DFT results

SrSiN2 [P2_1/c]; r2SCAN+rVV10; mass per unit volume 4.38 g/cm3; energy relative to competing phases -93 meV atom⁻¹; cohesive energy 5.55 eV atom⁻¹
ScZrTi2As2 [I4mm]; r2SCAN meta-GGA; mass per unit volume 5.94 g/cm3; energy relative to competing phases -1 meV atom⁻¹; cohesive energy 5.25 eV atom⁻¹; N(E_F) 0.38 per eV per atom